Calculated properties

Within r²SCAN, ordered In0.5Al0.5P0.5As0.5 (Pmm2) ((010) in-plane biaxial strain of -3.6%) is found to have a theoretical direct band gap of 1.206 eV.